We ran r2SCAN+rVV10 on In$_4$N$_3$O [No. 121] and found that its bulk modulus K is 130 GPa. We ran r2SCAN+rVV10 on AlCd$_3$CuTe$_5$ [No. 20] and found that its mean atomic volume is 31.4 A^3/atom. We ran HSE06+D3 on B$_6$H$_{11}$N$_5$O$_7$ [No. 2] and found that its mean atomic volume is 8.5 A^3/atom. We ran r2SCAN+rVV10 on a (010)-oriented surface of GaInK$_2$Sn$_4$ [No. 9] and found that its surface energy is 0.69 J/m2. When Pd$_3$Ti [No. 194] is calculated with PBEsol, the ρ$_{calc}$ is 10.54 g/cm^3, the formation energy with respect to competing phases is 14 meV/atom and the DOS at the Fermi level is 0.43 per eV per atom. We ran r2SCAN on Heusler InPt$_2$Sc and found that its G is 27.6 GPa and its Young's modulus E is 78.1 GPa. We ran r2SCAN+U on BaO$_9$V$_4$ [No. 13] and found that its magnetization M is 0.00 μB per atom. When SSn [No. 198] is calculated with evGW0, the calculated VBM–CBM gap is 2.39 eV. Measurements on SSn (Pnma) find a band gap of 1.09 eV (300 K, indirect). We ran r2SCAN on TeY [No. 63] and found that its magnetization M is 0.00 μB per atom. We ran r2SCAN on Li5Zn2Ni3In5O15 [Imm2] and found that its magnetization M is 0.00 μB per atom. We ran r2SCAN+rVV10 on a (101)-oriented surface of F$_2$OS [No. 14] and found that its surface energy is 0.15 J/m2. We ran r2SCAN on AlB$_4$Mg$_2$O [No. 166] and found that its mean atomic volume is 9.0 A^3/atom. We ran r2SCAN's bands fitted to HSE06's (with spin-orbit coupling) on Bi$_{12}$Cs$_4$Ga$_4$SnZn$_6$ [No. 217] (temperature: 600, bands: hse06, doping: 19) and found that its bandgap of the input band structure (HSE06 with spin-orbit coupling, negative if the bands overlap) is 0.34 eV. When Ge$_3$O$_8$Ti [No. 71] is calculated with r2SCAN, the E$_{form}$ is -2.16 eV atom⁻¹. When B$_8$CrOs$_3$ [No. 194] is calculated with r2SCAN, the ρ(300 K) is 9.4 uOhm cm. When D022 Al$_3$Hf is calculated with r2SCAN, the ρ$_{calc}$ is 6.33 g/cm^3, the formation energy with respect to competing phases is 14 meV/atom, the E$_{coh}$ is 4.71 eV atom⁻¹ and the DOS at the Fermi level is 0.29 per eV per atom.